First-principles data

[HSE06 on r2SCAN+rVV10 geometries] Ti-substituted GaN in the rocksalt structure (cation-site occupancy: 18.8% Ti, 6.25% compensating vacancies), cell and ions relaxed to zero stress, single Ga₃₆Ti₉N₄₈ SQS cell (remark: this method missed its lab check): computed band-gap energy (counting any defect levels) = 2.38 eV
[harmonic transition-state theory on RPBE//rev-vdW-DF2] O-elimination step cyclo[C(O)CCHCH₂CCHCHCH₂]* → cyclo[CCCH₂CHCHCCH₂CH]* + O* on an Rh(211) slab: log10 of the forward rate constant in s⁻¹ at 200 °C = 3.7, log10 of the forward rate constant in s⁻¹ at 300 °C = 5.3, log10 of the forward rate constant in s⁻¹ at 400 °C = 6.4, log10(k_rev/s⁻¹) at 300 °C, per site at unit coverages = 4.1
[r2SCAN+rVV10] 3-atom Co cluster on CH₃-terminated Si(111), with one CH₃ per top-layer Si atom, lowest-lying isomer found, unreacted with the support (remark: this method missed its lab check; may include a change of the surface itself; an atom lies within the surface; the flat form isn't level; the reference is hcp Co, though this method puts fcc lower): excess energy per atom relative to the bulk metal = 1.64 eV
[harmonic transition-state theory on RPBE//rev-vdW-DF2] surface decomposition of SiF₃I* to SiF₃* + I* on the Si termination of TaSi₂(101̄2) (remark: the surface itself rearranges): log10(k_rev/s⁻¹) at 300 °C, per site at unit coverages = 1.1
[HSE06 on r2SCAN geometries (VASP)] GaSb in F4̄3m, interstitial sodium atom at a (110)-oriented antiphase boundary, net charge +1 e (remark: not checked against measurements): minimum segregation energy over the fault sites (E_seg < 0 when bound) = 0.049 eV, ΔE_seg (most favorable site near the fault, negative = segregation favored) = -0.053 eV
[r2SCAN] GaAs in F-43m, under a constant hydrostatic tension of 2 GPa, in tension along [111], other stresses relaxed, stress and strain counted from the hydrostatic state: minimum Ga–As distance at maximum stress among atoms that are neighbors in the unstrained crystal = 2.5 Å, max. Ga-As interatomic distance at max. stress (zero-strain neighbor list) = 2.83 Å
[r2SCAN-D4//PBE0-D3(BJ)] gas-phase reaction LaMe3 + H2O → LaMe2(OH) + CH4 (remark: not checked against measurements; the reactants first form a complex; the barrier from the reactants' complex may be much higher): single-step enthalpy of the transition state relative to separated reactants at 298 K = -82.4 kJ/mol
[ωB97M(2)//PBE0-D3(BJ)] gas-phase reaction ZrMe4 + NH3 → ZrMe3(NH2) + CH4 (remark: not checked against measurements): reaction enthalpy at 298 K = -118.1 kJ/mol
[HSE06 on r2SCAN+rVV10 geometries] polar orthorhombic (Pca21) Hf0.5Zr0.5O2 with Si on 6.25% of the cation sites, (111) film at 0% biaxial strain, one quasi-random Hf15Zr15Si2O64 cell, lowest unconstrained path found for polarization reversal in 32 formula units (remark: not checked against measurements; may be too low): transition-state energy for polarization switching, relative to the initial polar state = 7.0 meV per formula unit
[RPBE//r2SCAN+rVV10] Nb(110) with a terrace Cl density of 4.9 per nm², etch step *NbCl3 + *Cl → NbCl4(g) (the Nb is an adatom, and takes Cl from the terrace), 1.23 nm² surface cell (remark: not checked against measurements; the open-shell product is less sure): overall barrier height with desorption, max(Ej − Ei) for state j after state i = 2.37 eV
[scalar-relativistic PBE0] isolated La⁰–Bi⁰ atom pair, head-on approach along the lowest potential curve found, at the stated c.m. energy (remark: not checked against measurements; lacks spin-orbit coupling, which matters here): classical turning point at 1 eV = 2.246 Å, classical turning point at 3 eV = 2.150 Å, classical turning point at 10 eV = 1.949 Å, classical turning point at 30 eV = 1.686 Å, classical turning point at 100 eV = 1.352 Å
[r2SCAN-D4//PBE0-D3(BJ)] gas-phase reaction Ge(iBu)Cl3 → GeCl3 + iBu: bond dissociation enthalpy (BDE) at 298 K = 290.9 kJ/mol
[HSE06] zinc-blende GaP, Ga-site Ta: minimum Ta–P interatomic distance in charge state +2 = 2.39 Å, off-centre displacement of the Ta atom at charge +2 = 0.10 Å, minimum Ta–P interatomic distance in charge state +1 = 2.41 Å, off-centre displacement of the Ta atom at charge +1 = 0.08 Å, minimum Ta–P interatomic distance in charge state 0 = 2.41 Å, off-centre displacement of the Ta atom at charge 0 = 0.04 Å
[transition-state theory on optB88-vdW//r2SCAN+rVV10] a-Al₂O₃ (7.2 OH/nm²), WCl5 adsorbed, in-plane cell area 1.11 nm², pressure of the gas 10 Pa (remark: not checked against measurements; includes a surface proton's move; one patch of a glass that a learned potential made; the adsorbed molecule has a nearly broken bond; the slab has a lower form): log10(equilibrium coverage) of the molecularly adsorbed species at 250 °C, as a fraction of sites and with reactions neglected = 0.0
[r2SCAN+rVV10] native oxide of Co metal (wurtzite CoO(0001) model, 5.7 bridging OH groups per nm²), reaction O-H* + Ru(tmm)(CO)3 → O-Ru(CO)3(tmm·H)* (Ru(tmm)(CO)3 = tricarbonyl(trimethylenemethane)ruthenium) at a full inhibitor layer of acetylacetone (enol) (bound by Hacac + OH* → C5H7O2* + H2O; 2.8 per nm²), 1.40 nm² supercell (remark: not checked against measurements; from a constrained structure, not a true saddle; other bonds change too): ETS relative to the separated reactants = 1.75 eV, activation barrier relative to the adsorbed state = 2.35 eV, change in transition-state energy due to the inhibitor (inhibited − uninhibited, most favorable site on each) = 1.55 eV
[PBEsol on HSE06 geometries] rutile O₂Ti, H at an interstitial site, charge 0, spin 1/2, about C1 symmetry, nucleus: Ti with 6 O at 1.97 to 2.12 Å, with the most spin: net spin within the atom's Voronoi cell = 0.386 electrons
[r2SCAN+rVV10 with HSE06 band edges] cristobalite-like GeSe2 in I-42d, O on Se's site, in the growth that favours it most, with chemical potentials relative to the elements of -2.82 eV for O and -0.42 eV for Se (remark: not checked against measurements): defect formation energy of the 0 charge state for EF at the valence band edge = 0.75 eV, defect formation energy of the -1 charge state for EF at the valence band edge = 3.33 eV, defect formation energy of the -2 charge state for EF at the valence band edge = 4.89 eV, formation energy with the Fermi level at midgap = 0.75 eV
[r2SCAN] a-InGaZnO (In:Ga:Zn = 10:1:1), O atom (bonded to 4 In at 2.11 to 2.35 Å) (the higher in coupling of 2 such), pristine structure from quench run 4 (remark: such values missed their lab check; a learned potential made the glass): electric quadrupole coupling constant C_Q of the O-17 nucleus = 3.43 MHz, asymmetry ηQ of the quadrupole coupling tensor = 0.29
[r2SCAN-D4//ωB97X-D3(BJ)] the gas-phase dissociative ionization e⁻ + ZrF(NMe2)2 → ZrF(NMe2) + NMe2⁺ + 2 e⁻ (remark: not checked against measurements; a ground state's spin is unsure; the ion is taken intact, though it has a lower isomer): 0 K thermochemical limit for the reaction = 12.47 eV
[r2SCAN with half a core hole] a-InGaO (In:Ga = 1:1), O atom (neighbours Ga at 1.89 Å (which has 4 O), In at 2.08 Å (4 O), In at 2.18 Å (5 O); 2.12 Å from the defect) at an O vacancy (charge +2; the missing O was bonded to 2 In and 1 Ga; nearest metals In at 2.2 Å, In at 2.4 Å, Ga at 2.8 Å, Ga at 3.1 Å and Ga at 3.4 Å), broadened by 1 eV, energy scale aligned to the experimental peak of ZnO (remark: such values missed their lab check; a learned potential made the glass; includes a lasting rearrangement of the glass): X-ray absorption peak energy Ep (O K edge, 5th of 6 peaks) = 544.4 eV, X-ray absorption peak energy Ep (O K edge, 6th of 6 peaks) = 547.0 eV
[ωB97M-V/C-PCM//B3LYP-D4] aqueous-phase oxidation of Ge(SiH₃)(OH)₂-SiH₃ (a model cluster for SiGe) with H₂O₂ at the Ge-Si bond, reactants plus 4 explicit H2O, etchant conc. 1 M, multistep oxidative route (remark: this method missed its lab check): ΔG of the reactant complex vs. separated reactants (25 °C) = 12.3 kJ/mol, free energy ΔG_int at 25 °C of the reaction intermediate prior to bond scission relative to the free reactants = 71.4 kJ/mol, Gibbs energy of the second transition state relative to the separated reactants (Ge-O forms, Ge-Si breaks, O-O breaks and 3 H transfers, 25 °C) = 94.9 kJ/mol, product-complex free energy at 25 °C, referenced to the free reactants = -445.2 kJ/mol
[PBEsol on r2SCAN geometries] OZn in P6₃mc, intrinsic I1 fault on the (0001) plane: fault-induced potential step ΔV (electron potential energy), crossing towards the cation face = -0.071 eV
[HSE06 on r2SCAN geometries] amorphous InGaZnO₄ with a low mass density of 5.53 g cm⁻³, Zn atom (bonded to 4 O; 3.56 Å from the defect) at an O vacancy holding one H (charge -1; as H on metal; the missing O was bonded to 2 In, 1 Ga and 1 Zn; nearest metals Zn at 1.9 Å, Ga at 2.0 Å, In at 2.6 Å, In at 2.8 Å and Ga at 3.2 Å) (remark: such values missed their lab check; a learned potential made the glass; metals trap two of the electrons, and in HSE06 such forms are almost never as stable as charge +1): ⁶⁷Zn NMR quadrupolar coupling parameter C_Q = 21.7 MHz
[RPBE] interstitial N at the metastable form of the coincidence interface of Al3Sc(111) with N-terminated wurtzite AlN(000-1), one solute atom per 1.16 nm², matched at 4:13 surface cells, rotated by 13.9°, AlN strained by 3.2% and 3.2% (remark: not checked against measurements; an idealized interface, with no sites tried inside the AlN; the clean interface may be only metastable): segregation energy at the most stable site, relative to an interstitial site in bulk Al₃Sc (negative = favourable) = -1.83 eV
[scalar-relativistic Hartree-Fock] isolated Li⁰–Ar⁰ atom pair, unrestricted formalism, lowest electronic state obtained (remark: unlike r2SCAN's): net number of unpaired electrons at 0.05 Å = 1, net number of unpaired electrons at 0.07 Å = 1
[PBE0-D3(BJ) on r2SCAN+rVV10 geometries] Si₃₆O₇₅H₆ model of amorphous SiO₂ with a 1:6 OH-to-Si ratio, reaction Si-O + NH3 → Si-NH2 + H-O of one molecule with one Si-O bond, a single typical 1.61 Å bond between the attacked Si (bound to 4 O) and the leaving O (bound to 2 Si, bond angle 156°) (remark: the same calculation in r2SCAN+rVV10 missed its lab check on reaction energies; the glass is a bond-switching model): reaction energy relative to the gas-phase molecule and the pristine glass (negative = exothermic) = 1.05 eV
[binary-encounter-Bethe (BEB) theory on Hartree-Fock orbitals with an ωB97M-V threshold] gaseous BMe(OiPr), name: isopropoxo(methyl)boron (remark: not checked against measurements): total electron ionization (EI) cross-section maximum = 14.0 Å², incident electron energy at maximum ionization cross section = 78 eV
[PBEsol] 180° wall with an (100) wall plane in the polar o-phase (Pca2_1) of ZrO₂, tetragonal arrangement kept, polar layers translated by half a lattice period, biaxial strain -2% across the polar direction (remark: not checked against measurements; the cell's two walls may interact): domain wall formation energy per unit area = 367.6 mJ/m²
[ωB97M-V//ωB97X-D3(BJ)] electron-impact cracking of TeH(SiH₃) gas to Te(SiH₃)⁺ + H + 2e⁻ (remark: not checked against measurements): 0 K thermochemical limit for the reaction = 11.21 eV
[r2SCAN] CoSi₂ in Fm3̄m, [100](001) slip, cut at d = 1.29 Å, normal strain ε⊥ = −3% (tension positive), with the work term of the constant normal stress included: modulus of the Burgers vector for this slip = 5.316 Å
[HISS] cubic diamond (C), Hg on a lattice site, total spin moment of 3 μB in the +1 charge state and 2 μB in the 0 charge state (remark: the spin is unsure; such values missed their lab check): emission bandwidth at 0 K for electron capture by a center of charge +1 = 0.18 eV, PL band width W(0 K) for hole capture by the 0 state = 0.18 eV
[ωB97X-D3(BJ)] gaseous ReOF3⁻, doublet, anion of: trifluorooxorhenium: zero-point energy correction = 0.237 eV, lowest harmonic vibrational wavenumber = 57 cm⁻¹, harmonic wavenumber of the highest-frequency mode = 1065 cm⁻¹